DFT results

With DFT-r2SCAN, we obtain for Sc3Ru2Au (P4/mmm) a phonon contribution to the c-axis resistivity at 300 K of 8.440 μΩ·cm, a λ of 0.175 and an average distance an electron travels between collisions at 300 K of 18.34 nm.